amorphous InGaZnO4 (a-InGaZnO4), Zn atom (bonded to 4 O; 2.84 Å from the defect) at interstitial H (charge -1; as H on metal; nearest metals In at 1.8 Å, Zn at 2.0 Å, In at 2.2 Å, In at 2.7 Å and Zn at 2.8 Å); LAK on r²SCAN geometries (remark: such values missed their lab check; a learned potential made the glass; usually not the lowest form at this charge); ⁶⁷Zn C_Q 26.9 MHz